* zincblende Si$_{0.5}$Ge$_{0.5}$, nearest-neighbor P$_{\mathrm{Ge}}$–V$_{\mathrm{Si}}$ pair, atomically ordered alloy, net magnetization 1 μB/cell (q = 0), 2 μB/cell (q = -1): DD-r2SCAN (remark: the spin is unsure) (1-/0) level relative to the valence band maximum 0.42 eV, (1-/0) level's depth below the conduction band minimum 0.68 eV
* zinc-blende GaAs (space group F-43m), Cu on Ga's site next to N on As's site, in its lowest form at each charge: HSE06 (remark: the spin is unsure) (1-/0) level relative to the valence band maximum 0.12 eV, pressure coefficient of the (0/-1) charge transition level with respect to the valence band edge -1 meV/GPa, pressure coefficient of the energy separation from the (0/-1) level up to the CBM 119 meV/GPa
* 3R-molybdenum disulphide, point defect Er$_{\mathrm{Mo}}$: r2SCAN+rVV10 with HSE06 band edges (remark: the carriers may be the host's own; this method missed its lab check; 4f levels left out) (2-/1-) level relative to the valence band maximum 0.82 eV, (2-/1-) level's depth below the conduction band minimum 0.60 eV
* additional Rh atom in organosilicate glass (SiCOH) containing one CH3 group for every three Si, averaged over the lowest-energy site in each cell: DD-PBE0 on r2SCAN geometries (remark: not checked against measurements; the glass is a bond-switching model) (1+/2+) level relative to the valence band maximum 2.58 eV, (0/1+) level relative to the valence band maximum 5.78 eV, (1-/0) level relative to the valence band maximum 7.66 eV
* B3 aluminium phosphide, point defect Re$_{\mathrm{Al}}$: HSE06 (remark: spin-orbit coupling matters here, and is left out; less sure for a partly filled d or f shell) (1+/2+) level relative to the valence band maximum 0.33 eV, (1+/2+) level's depth below the conduction band minimum 1.96 eV, (0/1+) level relative to the valence band maximum 0.93 eV, (0/1+) level's depth below the conduction band minimum 1.35 eV
* InAlP2 (space group P-4m2), Te on P's site: HSE06 + a hydrogenic model with r2SCAN's band mass (remark: this method missed its lab check) (0/1+) level relative to the valence band maximum 2.22 eV, (0/1+) level's depth below the conduction band minimum 0.05 eV
* α-quartz silicon dioxide (space group P3$_{2}$21), nearest-neighbor N$_{\mathrm{O}}$–F$_{\mathrm{i}}$ pair, spin magnetic moments of 0 and 1 μB in charge states 0 and -1, respectively: r2SCAN (remark: this method missed its lab check) (1-/0) level relative to the valence band maximum 3.45 eV, (1-/0) level's depth below the conduction band minimum 3.16 eV
* Al4Sb3As (space group P-43m), Pt on Al's site, an ordered alloy: HSE06 (remark: spin-orbit coupling matters here, and is left out; less sure for a partly filled d or f shell; a charge may not be stable) (2-/1-) level relative to the valence band maximum 1.40 eV, (2-/1-) level's depth below the conduction band minimum 0.02 eV
* Zn substitutional at the Hf site of freestanding single-layer 1T-HfS$_{2}$: HSE06 (remark: one charge is never the lowest in HSE06 (negative U); such values missed their lab check) (1-/0) level relative to the valence band maximum 1.50 eV, (1-/0) level's depth below the conduction band minimum 0.69 eV, Fermi-level position of the 0/-1 charge-state transition, with the vacuum level as zero -5.56 eV, (2-/1-) level relative to the valence band maximum 0.85 eV, (2-/1-) level's depth below the conduction band minimum 1.33 eV, Fermi-level position of the -1/-2 charge-state transition, with the vacuum level as zero -6.20 eV
* rutile stannic oxide, nearest-neighbor N$_{\mathrm{O}}$–Ta$_{\mathrm{Sn}}$ pair, ground-state configuration in each charge state: r2SCAN (remark: the pair may not be bound; its two charges lie on unlike sites or axes; not checked against measurements) (0/1+) level relative to the valence band maximum 0.71 eV, pressure coefficient of the (+1/0) charge transition level with respect to the valence band edge -6 meV/GPa, pressure coefficient of the energy separation from the (+1/0) level up to the CBM 60 meV/GPa
* zincblende gallium(III) phosphide (space group F$\bar{4}$3m), point defect Hf$_{\mathrm{Ga}}$, spin magnetic moments of 0 and 1 μB in charge states +1 and 0, respectively: r2SCAN (remark: this method missed its lab check) (0/1+) level relative to the valence band maximum 1.27 eV, (0/1+) level's depth below the conduction band minimum 0.58 eV
* ordered Mg$_{0.25}$Zn$_{0.75}$Se (space group P$\bar{4}$3m), point defect F$_{\mathrm{Se}}$, chemically ordered alloy: r2SCAN with HSE06 band edges (remark: the host's gap may be too narrow; this method missed its lab check) (1-/1+) level relative to the valence band maximum 2.21 eV, (1-/1+) level's depth below the conduction band minimum 0.43 eV
* ferroelectric LN (space group R3c), point defect Ag$_{\mathrm{Nb}}$: HSE06 (remark: less sure for a partly filled d or f shell; the host's gap is unsure) (3+/4+) level relative to the valence band maximum 0.99 eV, (3+/4+) level's depth below the conduction band minimum 4.14 eV, (0/3+) level relative to the valence band maximum 1.51 eV, (0/3+) level's depth below the conduction band minimum 3.62 eV, (3-/2-) level relative to the valence band maximum 2.27 eV, (3-/2-) level's depth below the conduction band minimum 2.86 eV
* tetragonal BTO (space group P4mm), point defect W$_{\mathrm{i}}$: DD-RSH-CAM (remark: the perfect host is probably unstable at 0 K; a lower state may be missing; spin-orbit coupling matters here, and is left out; less sure for a partly filled d or f shell; the guest may have taken a host atom's site; this method missed its lab check) (2+/3+) level relative to the valence band maximum 3.63 eV, (2+/3+) level's depth below the conduction band minimum 0.68 eV
* rhombohedral LAO, point defect Ge$_{\mathrm{La}}$: DD-RSH-CAM (remark: r2SCAN misplaces the host's 4f levels; the host's gap may be too wide; this method missed its lab check) (1-/1+) level relative to the valence band maximum 3.00 eV, (1-/1+) level's depth below the conduction band minimum 3.41 eV
* wurtzite ZnO (space group P63mc), Ag on Zn's site next to a vacancy of O, net spin 0 μB at charge +1 and 1 μB at charge 0: r2SCAN (remark: one charge is never the lowest (negative U); this method missed its lab check) (0/1+) level relative to the valence band maximum 0.65 eV, (0/1+) level's depth below the conduction band minimum 0.61 eV
* monoclinic ZrO2 (space group P21/c), Ca on Zr's site next to a vacancy of O, in its lowest form at each charge: r2SCAN (remark: its two charges lie on unlike sites or axes; not checked against measurements) (1-/0) level relative to the valence band maximum 3.43 eV, pressure coefficient of the (0/-1) charge transition level with respect to the valence band edge 9 meV/GPa, pressure coefficient of the energy separation from the (0/-1) level up to the CBM -8 meV/GPa
* ordered Ga$_{0.875}$Al$_{0.125}$As (space group F$\bar{4}$3m), point defect K$_{\mathrm{Al}}$, chemically ordered alloy: DD-RSH-CAM (remark: not converged with the cell's size; spin-orbit coupling matters here, and is left out; may be too deep; a charge may not be stable) (1-/0) level relative to the valence band maximum 0.75 eV, (1-/0) level's depth below the conduction band minimum 0.96 eV
* ordered Hf$_{0.5}$Zr$_{0.5}$O$_{2}$ (space group Pc), point defect O$_{\mathrm{i}}$, spin magnetic moments of 1 and 0 μB in charge states -1 and -2, respectively: r2SCAN (remark: one charge is never the lowest (negative U); this method missed its lab check) (2-/1-) level relative to the valence band maximum 1.07 eV, (2-/1-) level's depth below the conduction band minimum 3.40 eV
* zincblende cadmium telluride (space group F$\bar{4}$3m), point defect Os$_{\mathrm{Cd}}$, spin magnetic moments of 2 and 3 μB in charge states 0 and -1, respectively: HSE06 (remark: the spin is unsure) (1-/0) level relative to the valence band maximum 1.35 eV, (1-/0) level's depth below the conduction band minimum 0.17 eV
* wurtzite gallium(III) nitride (space group P6$_{3}$mc), nearest-neighbor Al$_{\mathrm{Ga}}$–Zn$_{\mathrm{Ga}}$ pair, spin magnetic moments of 1 and 0 μB in charge states 0 and -1, respectively: HISS (remark: this method missed its lab check) (1-/0) level relative to the valence band maximum 0.67 eV, (1-/0) level's depth below the conduction band minimum 3.39 eV
* 4H-silicon carbide, nearest-neighbor Cl$_{\mathrm{C}}$–P$_{\mathrm{Si}}$ pair, ground-state configuration in each charge state: HSE06 (remark: its two charges lie on unlike sites or axes; not checked against measurements) (1+/2+) level relative to the valence band maximum 2.29 eV, pressure coefficient of the (+2/+1) charge transition level with respect to the valence band edge 6 meV/GPa, pressure coefficient of the energy separation from the (+2/+1) level up to the CBM -3 meV/GPa
* isolated Se adatom on an unsupported 1T-ZrSe$_{2}$ monolayer: dielectric-dependent range-separated hybrid r2SCAN (remark: one charge is never the lowest in HSE06 (negative U); such values missed their lab check) (1-/0) level relative to the valence band maximum 1.57 eV, (1-/0) level's depth below the conduction band minimum 0.25 eV
* Se-substitutional W in freestanding ML 2H-MoSe$_{2}$: rev-vdW-DF2 (remark: such values missed their lab check) (1+/2+) level relative to the valence band maximum -0.31 eV, (1+/2+) level's depth below the conduction band minimum 1.81 eV, Fermi-level position of the +2/+1 charge-state transition, with the vacuum level as zero -5.85 eV, (0/1+) level relative to the valence band maximum 0.39 eV, (0/1+) level's depth below the conduction band minimum 1.11 eV, Fermi-level position of the +1/0 charge-state transition, with the vacuum level as zero -5.15 eV